First-principles data

Compound; Theory; Remark; Result
Pn-3m Ag2O(100) on Fm-3m NaBr(100); r2SCAN+rVV10; -; "work of separation 0.716 J/m²; shortest distance across 2.25 Å; interface dipole 0.552 eV"
TaNi₃(001) on a TiN(100) substrate; r2SCAN+rVV10; -; "work of separation 2.60 J/m²; shortest distance across 1.91 Å; contact potential 2.10 eV"
Ti(101̄0) on an YH₂(111) substrate; r2SCAN+rVV10; -; "work of separation 2.25 J/m²; shortest distance across 1.90 Å; contact potential 0.966 eV"
Co₂B(110) on a BiF₃(010) substrate; r2SCAN+rVV10; this method failed a lab check: work of separation; work of separation 1.23 J/m²
P63/mcm Ti5Si3(10-10) on Imma Zn2SnO4(100) [spinel (110)]; r2SCAN+rVV10; this method failed a lab check: work of separation; work of separation 3.70 J/m²
In(101) on a LaCu₂(101̄1) substrate; r2SCAN+rVV10; -; "work of separation 1.96 J/m²; shortest distance across 2.63 Å; contact potential 0.869 eV"
Ta₃Al₂C(100) on a Hf₂S(0001) substrate; r2SCAN+rVV10; -; "work of separation 4.17 J/m²; shortest distance across 2.15 Å; contact potential -0.224 eV"
Pt(100) on a ScS(100) substrate; r2SCAN+rVV10; -; "work of separation 3.32 J/m²; shortest distance across 2.49 Å; contact potential 3.14 eV"
Mo₃B₂(201) on a ThSe₂(101) substrate; r2SCAN+rVV10; this method failed a lab check: work of separation; work of separation 1.69 J/m²
Pd(001) deposited on zircon-type YVO₄(100); r2SCAN+rVV10; this method failed a lab check: a work of adhesion's change between two substrates; "work of separation 0.950 J/m²; work of adhesion (at most twice the metal's surface energy) 0.949 J/m²; contact angle 123 degrees"
PrCd(100) on a Ba₃Nb₂O₈(011̄2) substrate; r2SCAN+rVV10; this method failed a lab check: work of separation; work of separation 0.987 J/m²
Sc₂Si₂O₇(110) on an AgAlS₂(101) substrate, lattice match 2; r2SCAN+rVV10; -; "work of separation 0.993 J/m²; shortest distance across 1.79 Å; interface dipole -0.810 eV"